Simulation summary

Within r2SCAN with HSE06 band edges, ScSi on diamond(001) (remark: this method failed its lab check) is found to have an electron barrier of 3.83 eV and a hole barrier of 1.47 eV.
VB2 on H-terminated diamond(111) was studied in r2SCAN with HSE06 band edges (remark: this method failed its lab check), where its electron barrier equals 4.03 eV and its hole barrier equals 1.27 eV.